DFT results

r²SCAN+rVV10 predicts that K3Ho3ZrSe8 [R-3m] has a mh* (ab plane) of 0.46 m0 and a hole effective mass along [001] of 6.4 m0.
r²SCAN+rVV10 gives NaTl2SbCl6 [P21/c] a hole effective mass at 12° from the normal to the ab plane of 3.9 m0, a hole eff. mass (b direction) of 4.4 m0 and a m* of holes at 12° from the a-axis of 11 m0.
r²SCAN+rVV10 predicts that CsGeI2Br [Cm] has a m* of holes at 5° from the a-axis of 0.085 m0, a hole eff. mass (b direction) of 0.10 m0 and a hole effective mass at 5° from the normal to the ab plane of 0.27 m0.
r²SCAN gives NaLaHgF6 [P3] a mh* (ab plane) of 6.8 m0 and a hole effective mass along [001] of 5.7 m0.
r²SCAN+rVV10 gives K3LaPu2Se6 [C2/m] an a-axis hole mass mh,a of 48 m0.
r²SCAN predicts that BaHCl [P4/nmm] has a mh* (ab plane) of 9.2 m0 and a hole effective mass along [001] of 0.71 m0.
r²SCAN gives Cs2LiGa3F12 [R-3m] a mh* (ab plane) of 14 m0 and a hole effective mass along [001] of 7.2 m0.
r²SCAN+U+rVV10 gives HgInVCl6 [C2] a hole effective mass at 5° from the normal to the ab plane of 1.4 m0, a m* of holes at 5° from the a-axis of 5.5 m0 and a hole eff. mass (b direction) of 8.0 m0.